Simulation summary

ωB97X-D3(BJ) predicts that gaseous TeCl(NiPr2)⁺ (doublet, cation of: chloro(diisopropylamido)tellurium) (remark: the ion is at best metastable) has a zero-point energy of 5.379 eV.
HSE06 predicts that B on C's site next to P on Si's site in 4H-SiC (P63mc) (4H polytype, charge +1, spin 1/2, on the quasi-cubic site of C and the quasi-cubic site of Si, about C1 symmetry, nucleus: Si with 3 C at 1.87 to 1.91 Å and 1 B at 2.00 Å, 2.0 Å from the atom with the most spin) (remark: the isotropic part lacks core polarization) has a principal ²⁹Si hyperfine value (smallest in size) of 14.3 MHz, a principal ²⁹Si hyperfine value (middle in size) of 16.2 MHz and a principal ²⁹Si hyperfine value (largest in size) of -25.0 MHz.